HISS predicts that Zr6GaSi (space group Pm-3, #200) (fixed Nb6GaSi cell) has a calculated band gap of 0.0 eV. DD-RSH-CAM gives ordered Sr0.8Ba0.2S (space group I4/mmm, #139) a calculated band gap of 4.1 eV. PBEsol+DMFT predicts that TaNi2As2 (space group P-3m1) has a calculated band gap of 0.0 eV. r2SCAN+D4 predicts that MgZnCd2Te4 (space group Pm, #6) has a calculated band gap of 1.6 eV. LDA gives MgCd2ZnO4 (space group R3m, #160) (remark: doubtful: the gap is so narrow that the bands may be crossed or inverted) a calculated band gap of 0.1 eV. rev-vdW-DF2 gives CdAlInSeTe3 (space group P1, #1) a calculated band gap of 1.2 eV. MN12-SX predicts that PbGeSi6 (space group R3m, #160) has a calculated band gap of 0.4 eV. HSE predicts that Pb4As2ClBr (space group P2/m) has a calculated band gap of 0.0 eV. HSE predicts that CdZn3Hg2S5Se (space group Cm, #8) (biaxially strained by +3.6% in the (001) plane) has a calculated band gap of 1.3 eV. GGA-PBEsol predicts that HfFeS2 (space group P-31m, #162) (remark: not the ground state) has a calculated band gap of 0.0 eV. BEEF-vdW gives Al4NP2Sb (space group P-4m2, #115) a calculated band gap of 0.2 eV. r²SCAN gives MoRuIrO6 (space group P3m1, #156) (biaxially strained by +1% in the (0001) plane) a calculated band gap of 0.0 eV. In the lab, Ga0.2In0.8P (alloy, F-43m) shows a band gap of 1.54 eV (single crystal, 300 K, direct, absorption). GW (G₀W₀@r2SCAN) gives In4GaP5 (space group R3m) a calculated band gap of 1.4 eV. Measurements on V3Ga (Pm-3n) find a band gap of 0 eV (β, Cr3Si type, a metal, no gap). GGA-PBEsol gives A15 V3Ga (space group Pm-3n) a calculated band gap of 0.0 eV. GGA-PBEsol gives BaMgW2O8 (space group I-4m2) a calculated band gap of 3.9 eV. HISS+SOC gives BiSbOS2 (space group P4/nmm) (+1.5% biaxial strain in the (001) plane) a calculated band gap of 0.6 eV.